{"compound": "HCOOH* → CHOH* + O* on Ir(211)", "method": "r²SCAN+rVV10//rev-vdW-DF2", "remark": "not checked against measurements", "ΔE of reaction with adsorbates at infinite separation [eV]": -0.67}
{"compound": "vitreous SiO2", "system": "reaction Si-O + CH3OH → Si-OCH3 + H-O of one molecule with one Si-O bond, one typical bond, r = 1.63 Å, θ(Si–O–Si) = 126°, nearest neighbors of attacked Si: 4 O, of leaving O: 2 Si", "method": "rev-vdW-DF2 on r²SCAN+rVV10 geometries", "remark": "the same calculation in r2SCAN+rVV10 missed its lab check on reaction energies; a learned potential made the glass", "ΔrE relative to the infinitely separated molecule and glass, negative if exoergic [eV]": 0.62}
{"compound": "CH3N* → CH3* + N* on the Al-terminated Al3Ti(110) surface", "method": "r²SCAN+rVV10//rev-vdW-DF2", "remark": "not checked against measurements", "ΔE of reaction with adsorbates at infinite separation [eV]": 0.19}
{"compound": "the reaction cyclo[C(CHCH)CHCHCHCH]* + O* → cyclo[C(CHC)CHCHCHCH]* + OH* on Ru(0001)", "method": "r²SCAN+rVV10//rev-vdW-DF2", "remark": "not checked against measurements", "ΔE of reaction with adsorbates at infinite separation [eV]": 0.52}
{"compound": "the reaction AlBrI* → AlBr* + I* on Al/Sc-terminated Al3Sc(111)", "method": "RPBE//rev-vdW-DF2", "remark": "this method puts whole depositions too far uphill", "ΔE of reaction with adsorbates at infinite separation [eV]": -0.25}
{"compound": "Si(111), with one H on each top Si atom", "system": "etch step (*Si)GeI3 + I(g) → *Si• + GeI4(g) (I• breaking the last Ge-Si back bond, from the Ge side), 1.15 nm² cell", "method": "HSE06-D3(BJ)//r²SCAN+rVV10", "remark": "not checked against measurements; without the halogen atom's spin-orbit coupling", "reaction energy at infinite separation of both reactants and products [eV]": 0.38}
{"compound": "dissociation of adsorbed SiClI into adsorbed SiCl and adsorbed I on the Si-terminated (021) surface of C49-TiSi2 (indexed with a < c < b)", "method": "optB88-vdW//rev-vdW-DF2", "remark": "not checked against measurements", "ΔE of reaction with adsorbates at infinite separation [eV]": -0.73}
{"compound": "non-crystalline Si3N4 with 4.3 surface NH2 and 4.3 surface NH per square nanometer", "system": "reaction N-H* + AsH3 → N-AsH2* + H2, 1.16 nm² supercell", "method": "r²SCAN+rVV10", "remark": "not checked against measurements; its edge-sharing tetrahedra may be unusually reactive; one patch of a glass that a learned potential made; the slab has a lower form", "adsorbed-product state energy with respect to the isolated reactants [eV]": 0.31, "reaction energy including product desorption, relative to the separated reactants [eV]": 0.41, "desorption energy of the gaseous by-product [eV]": 0.10}
{"compound": "the reaction SiH3Br* → SiH3* + Br* on Si-terminated TaSi2(10-12)", "method": "rev-vdW-DF2", "remark": "not checked against measurements", "ΔE of reaction with adsorbates at infinite separation [eV]": -1.27}
{"compound": "clean Mo(110) surface", "system": "reaction Mo-[C3H7Si]* + MoO2Cl2 → Mo-MoOCl2(O[C3H7Si])* at a full inhibitor layer of trichloro(propyl)silane (bound by Si(nPr)Cl3 → SiC3H7* + 3 Cl*; 2.0 per nm²), 1.54 nm² supercell", "method": "optB88-vdW//r²SCAN+rVV10", "remark": "not checked against measurements", "adsorbed-product state energy with respect to the isolated reactants [eV]": -1.30}
{"compound": "fluorinated α-Al2O3(0001), with 15.3 F per nm²", "system": "ligand transfer F* + Si(CH3)4 → CH3* + SiF(CH3)3, which hands CH3 to a top Al atom (originally bonded to 3 O and 3 F), 1.37 nm² cell", "method": "HSE06-D3(BJ)//r²SCAN+rVV10", "remark": "not checked against measurements; a surface atom is also pulled from its site", "reaction energy to the adsorbed products, referenced to the separated reactants, excluding desorption [eV]": 1.72}
{"compound": "bare W(110)", "system": "reaction [CH3O3S]* + HfCl4 → Cl* + [CH3O3S]HfCl3* at a full inhibitor layer of methanesulfonic acid (bound by MeSO3H → CH3SO3* + ½ H2; 6.1 per nm²), 1.48 nm² cell", "method": "rev-vdW-DF2//r²SCAN+rVV10", "remark": "not checked against measurements; a product has no bond to the surface, and might desorb", "adsorbed-product state energy with respect to the isolated reactants [eV]": -0.27}
{"compound": "conversion of adsorbed CH3CH(CH3)NC(CH3)NC(CH2)CH2 and adsorbed oxygen into adsorbed CH3C(CH3)NC(CH3)NC(CH2)CH2 and adsorbed OH on Cu(111)", "method": "rev-vdW-DF2", "remark": "not checked against measurements", "ΔE of reaction with adsorbates at infinite separation [eV]": 0.14}
{"compound": "reaction Rh(C2H4)2(Cp)* → Rh(cyclo[CCHCHCHCH])(C2H4)2* + H* on Si-terminated MnP-type RhSi(011) (axes b < a < c)", "method": "RPBE//rev-vdW-DF2", "remark": "this method puts whole depositions too far uphill", "ΔE of reaction with adsorbates at infinite separation [eV]": -0.25}
{"compound": "reaction Ti(N(CH3)2)(NH3)(Cp)* → Ti(HN(CH3)2)(NH2)(Cp)* on N/Ti-terminated TiN(100)", "method": "RPBE//rev-vdW-DF2", "remark": "this method puts whole depositions too far uphill", "ΔE of reaction with adsorbates at infinite separation [eV]": -0.27}
{"compound": "AlN(0001), with three F for every four top Al atoms", "system": "etch step *AlF2 + HCl(g) → *AlF2-Cl + H (on 1 N) (HCl splitting its H-Cl bond), 1.00 nm² surface cell", "method": "RPBE//r²SCAN+rVV10", "remark": "not checked against measurements; other bonds change too; the polar slab has an unscreened field; the product isn't quite the equation's", "reaction energy referenced to the separated reactants [eV]": 0.13}
{"compound": "surface reaction CH3CH2CH2* → CH3CHCH2* + H* on the Si-terminated IrSi(011) surface (axes b < a < c)", "method": "optB88-vdW//rev-vdW-DF2", "remark": "not checked against measurements", "ΔE of reaction with adsorbates at infinite separation [eV]": 0.54}
{"compound": "the reaction SiHCl2* → SiHCl* + Cl* on Si-terminated hexagonal MoSi2(10-11)", "method": "optB88-vdW//rev-vdW-DF2", "remark": "not checked against measurements", "ΔE of reaction with adsorbates at infinite separation [eV]": -0.73}
{"compound": "hydroxylated hexagonal La2O3(0001), with 10.0 OH per nm²", "system": "etch step *La + *OH + HBr(g) → *La-Br + H2O(g) (HBr turning OH into H2O), 1.20 nm² surface cell", "method": "HSE06-D3(BJ)//r²SCAN+rVV10", "remark": "not checked against measurements; the surface has many forms, and lower ones may exist; the surface is metastable, as it has a lower form", "reaction energy at infinite separation of both reactants and products [eV]": -1.51, "minimum ΔE_rxn over the sites sampled (separated reactants → separated products) [eV]": -1.74, "reaction energy to the adsorbed products, referenced to the separated reactants, excluding desorption [eV]": -1.87}
{"compound": "decomposition of adsorbed SiH2N(C(CH3)(NCH3))(CH3) to adsorbed SiHN(C(CH3)(NCH3))(CH3) and adsorbed H over the Ni/Si-terminated (111) surface of NiSi", "method": "rev-vdW-DF2", "remark": "not checked against measurements; the surface itself rearranges", "ΔE of reaction with adsorbates at infinite separation [eV]": -0.27}
{"compound": "hydroxylated monoclinic HfO2(-111) surface with terminal and bridging OH densities of 2.3 and 2.3 nm⁻², respectively", "system": "reaction O-H* + HfCl4 → O-HfCl3* + HCl (first ligand exchange), 1.31 nm² surface cell", "method": "rev-vdW-DF2//r²SCAN+rVV10", "remark": "not checked against measurements", "E_rxn (separated products vs. separated reactants) [eV]": -1.46, "reaction energy to the adsorbed product state, referenced to the separated reactants, before desorption [eV]": -1.73, "desorption energy of the gaseous product [eV]": 0.27}
{"compound": "surface reaction Rh(CH3)F5(ads) + H(ads) → RhF5(ads) + CH4(ads) on Al/Rh-terminated RhAl(110)", "method": "rev-vdW-DF2", "remark": "this method puts whole depositions too far uphill", "ΔE of reaction with adsorbates at infinite separation [eV]": -1.40}
{"compound": "hydroxylated wurtzite ZnO(0001) (5.6 bridging OH nm⁻²)", "system": "reaction O-ZnEt* → O-ZnH* + CH2=CH2 (β-hydride elimination; following O-H* + ZnEt2 → O-ZnEt* + C2H6; the grafted Zn is bonded to one O and one OH of the surface), 1.08 nm² surface cell", "method": "HSE06-D3(BJ)//r²SCAN+rVV10", "remark": "not checked against measurements; the polar slab has an unscreened field", "reaction energy to the separated products [eV]": 1.55, "ΔEr at the best site identified, products at infinite separation [eV]": 1.35, "E_rxn, adsorbed final state, no desorption [eV]": 1.17, "desorption energy of the gaseous product [eV]": 0.38}
{"compound": "bond scission in SiBr4* yielding SiBr3* + Br* on Si-terminated TiSi(210) (axes chosen so that b < c < a)", "method": "rev-vdW-DF2", "remark": "not checked against measurements", "ΔE of reaction with adsorbates at infinite separation [eV]": -2.02}
{"compound": "clean Co(0001) surface", "system": "reaction MoO2Cl2 → MoOCl2* + O* at a full inhibitor layer of acetylacetone (enol) (bound by Hacac → C5H7O2* + ½ H2; 2.7 per nm²), 1.47 nm² supercell", "method": "optB88-vdW//r²SCAN+rVV10", "remark": "not checked against measurements; the inhibitors move aside, over an unknown barrier", "adsorbed-product state energy with respect to the isolated reactants [eV]": -0.87}
{"compound": "(100)-oriented ZrN with a clean surface", "system": "etch step CCl4(g) → CCl3 (on 2 Zr) + Cl (on 1 Zr), where the CCl3 is held only through its Cl, with no bond from its C to the surface (CCl4 breaking its C-Cl bond), 1.36 nm² surface cell", "method": "r²SCAN+rVV10", "remark": "not checked against measurements; a far lower form of the product probably exists; its electronic state is in doubt", "reaction energy referenced to the separated reactants [eV]": -4.51}
{"compound": "reaction SiH2Br* → SiHBr* + H* on Si-terminated ZrSi2(021) (axes c < a < b)", "method": "rev-vdW-DF2", "remark": "not checked against measurements", "ΔE of reaction with adsorbates at infinite separation [eV]": -0.31}
{"compound": "the reaction BO* → B* + O* on Al-terminated Al3Ta(110)", "method": "RPBE//rev-vdW-DF2", "remark": "not checked against measurements", "ΔE of reaction with adsorbates at infinite separation [eV]": 0.94}
{"compound": "Cu2O(100) with 5.6 bridging OH per nm² (a model of copper's native oxide)", "system": "reaction RuCp2 → C10H9Ru* + H* (by C-H scission, and then H2O leaves to the gas, taking the surface's OH with it; RuCp2 = bis(cyclopentadienyl)ruthenium), 1.43 nm² cell", "method": "rev-vdW-DF2//r²SCAN+rVV10", "remark": "not checked against measurements", "reaction energy including product desorption, relative to the separated reactants [eV]": -0.22}
{"compound": "Re(0001) + 3.8 F nm⁻² (terrace)", "system": "etch step *ReF2 + *F → ReF3(g) (the Re is an adatom, and takes F from the terrace), 1.05 nm² surface cell", "method": "r²SCAN+rVV10", "remark": "not checked against measurements; a structure isn't fully relaxed", "energy of reaction to the adsorbed products, desorption energy not included [eV]": 0.14}